- single ruthenium adatom at a close-packed step of Rh(100): transition-state theory on PBEsol (remark: the same calculation in r2SCAN+rVV10 missed its lab check on barriers; functionals disagree on its spin; the prefactor is assumed, and may be tenfold off) rate per path of descending the step by exchange (25 °C) 0.0043 s⁻¹, rate per path of descending the step by exchange (100 °C) 4.1 s⁻¹, rate per path of descending the step by exchange (250 °C) 10000 s⁻¹, rate per path of descending the step by exchange (400 °C) 780000 s⁻¹
- one adsorbed copper atom at a step with a triangular microfacet (B type) on the (0001) surface of ruthenium: transition-state theory on RPBE with PBEsol's prefactor (remark: the same calculation in r2SCAN+rVV10 missed its lab check on barriers; the prefactor is assumed, and may be tenfold off) rate per path of descending the step by exchange (25 °C) 7.8e-08 s⁻¹, rate per path of descending the step by exchange (100 °C) 0.00062 s⁻¹, rate per path of descending the step by exchange (250 °C) 18 s⁻¹, rate per path of descending the step by exchange (400 °C) 5100 s⁻¹
- Cu monomer at a B step, the kind with triangular microfacets, on Cu(111): transition-state theory on r2SCAN+rVV10 (remark: this method missed its lab check on barriers; the prefactor is assumed, and may be tenfold off) rate per path of descending the step by exchange (25 °C) 4.6e+08 s⁻¹, rate per path of descending the step by exchange (100 °C) 2.5e+09 s⁻¹, rate per path of descending the step by exchange (250 °C) 1.7e+10 s⁻¹, rate per path of descending the step by exchange (400 °C) 4.8e+10 s⁻¹
- Mo monomer at an A step (square microfacet) on Co(0001): transition-state theory on RPBE (remark: the same calculation in r2SCAN+rVV10 missed its lab check on barriers; functionals disagree on its spin; the prefactor is assumed, and may be tenfold off) rate per path of descending the step by exchange (25 °C) 1.5e+10 s⁻¹, rate per path of descending the step by exchange (100 °C) 4.3e+10 s⁻¹, rate per path of descending the step by exchange (250 °C) 1.5e+11 s⁻¹
- a single Ir adatom at a B step (with a triangular microfacet), with Mg in every second site of its edge, of Ir(111): transition-state theory on r2SCAN+rVV10 (remark: this method missed its lab check on barriers; the adatom is metastable, as it's lower once it enters or rearranges the surface; the program warned about an electronic state; the added element's arrangement is assumed; the prefactor is assumed, and may be tenfold off) rate per path of descending the step by exchange (25 °C) 88000 s⁻¹, rate per path of descending the step by exchange (100 °C) 2.7e+06 s⁻¹, rate per path of descending the step by exchange (250 °C) 1.4e+08 s⁻¹, rate per path of descending the step by exchange (400 °C) 1.2e+09 s⁻¹
- Cu monomer at an A step (square microfacet) on Pt(111): transition-state theory on r2SCAN+rVV10 with PBEsol's prefactor (remark: this method missed its lab check on barriers; the slab's magnetism may be an artefact; the prefactor is assumed, and may be tenfold off) rate per path of descending the step by exchange (25 °C) 130 s⁻¹, rate per path of descending the step by exchange (100 °C) 15000 s⁻¹, rate per path of descending the step by exchange (250 °C) 3.4e+06 s⁻¹, rate per path of descending the step by exchange (400 °C) 6.9e+07 s⁻¹